DFT results

amorphous Ta69Zr31 oxide by r2SCAN with HSE06's shift (remark: a learned potential made the glass) → theoretical Tauc gap energy E_T 4.843 eV, refractive index at 633 nm 2.128
amorphous Hf55Y40Ba5 oxide by r2SCAN with HSE06's shift (remark: a learned potential made the glass) → theoretical Tauc gap energy E_T 5.447 eV, refractive index at 633 nm 2.023
amorphous Hf-Zr-La-O (cation ratio Hf:Zr:La = 56:33:11) by r2SCAN with HSE06's shift (remark: a learned potential made the glass) → theoretical Tauc gap energy E_T 5.281 eV, refractive index at 633 nm 2.135
amorphous germanium-tellurium-sulfur (40 at.% Ge, 31 at.% Te and 29 at.% S) by r2SCAN with HSE06's shift (remark: a learned potential made the glass; this method failed a lab check: Tauc gap, between like materials) → theoretical Tauc gap energy E_T 0.772 eV
amorphous Si-Al-Zn-O (cation ratio Si:Al:Zn = 55:30:15) by r2SCAN with HSE06's shift (remark: a learned potential made the glass) → theoretical Tauc gap energy E_T 4.965 eV, refractive index at 633 nm 1.562
amorphous B-Si-Na-O (cation ratio B:Si:Na = 44:34:22) by r2SCAN with HSE06's shift (remark: a learned potential made the glass) → theoretical Tauc gap energy E_T 6.951 eV, refractive index at 633 nm 1.447
amorphous (Hf0.72Ti0.28)O2 by r2SCAN with HSE06's shift (remark: a learned potential made the glass) → theoretical Tauc gap energy E_T 4.210 eV, refractive index at 633 nm 2.191
amorphous Hf-Nb-Zr-Ta-O (cation ratio Hf:Nb:Zr:Ta = 44:30:16:10) by r2SCAN with HSE06's shift (remark: a learned potential made the glass) → theoretical Tauc gap energy E_T 4.401 eV, refractive index at 633 nm 2.151
amorphous (Al0.9Sc0.1)2O3 by r2SCAN with HSE06's shift (remark: a learned potential made the glass) → theoretical Tauc gap energy E_T 6.098 eV, refractive index at 633 nm 1.719
amorphous Si50B31Ti19 oxide by r2SCAN with HSE06's shift (remark: a learned potential made the glass) → theoretical Tauc gap energy E_T 5.065 eV, refractive index at 633 nm 1.594
amorphous Hf-Al-O (cation ratio Hf:Al = 63:37) by r2SCAN with HSE06's shift (remark: a learned potential made the glass) → theoretical Tauc gap energy E_T 5.671 eV, refractive index at 633 nm 1.968
amorphous germanium-silicon-sulfur (39 at.% Ge, 10 at.% Si and 51 at.% S) by r2SCAN with HSE06's shift (remark: a learned potential made the glass; this method failed a lab check: Tauc gap, between like materials) → theoretical Tauc gap energy E_T 0.997 eV
amorphous Nb36Ti36Ta28 oxide by r2SCAN with HSE06's shift (remark: a learned potential made the glass) → theoretical Tauc gap energy E_T 4.177 eV, refractive index at 633 nm 2.219
amorphous Al57Si31Ge12 oxide by r2SCAN with HSE06's shift (remark: a learned potential made the glass) → theoretical Tauc gap energy E_T 5.192 eV, refractive index at 633 nm 1.612
amorphous Hf-Ta-Si-O (cation ratio Hf:Ta:Si = 56:39:5) by r2SCAN with HSE06's shift (remark: a learned potential made the glass) → theoretical Tauc gap energy E_T 4.894 eV, refractive index at 633 nm 2.065
amorphous Ta-Mg-Al-Si-O (cation ratio Ta:Mg:Al:Si = 58:24:10:8) by r2SCAN with HSE06's shift (remark: a learned potential made the glass) → theoretical Tauc gap energy E_T 4.922 eV, refractive index at 633 nm 1.917